bcc Sb
functional: PBE
density: 7.455 g/cm³
mean distance to the nearest neighbour: 3.278 Å
lattice constant a: 3.785 Å
shortest distance from Sb to another atom: 3.278 Å
experiment: Sb (alpha (grey), rhombohedral, R-3m): density = 6.68 g/cm³ (298 K)

Sn2SSe [R-3m, No. 166], in the Pb2SSe lattice
functional: MACE-MPA-0 (machine-learned potential)
elastic constant C44: 25.83 GPa
Poisson's ratio (Hill average): 0.262
longitudinal speed of sound in a polycrystal: 3.488 km/s
transverse speed of sound in a polycrystal: 1.982 km/s
elastic Debye temperature: 214.2 K

BaSrNb2O6 [P4/mmm, No. 123]
functional: PBEsol
energy of formation: -2.95 eV per atom

Co2GeSi [Pmn21], on the lattice of Pt2GeSi
functional: revPBE
density of states within about 0.2 eV of the Fermi level: 0.877 states/eV per atom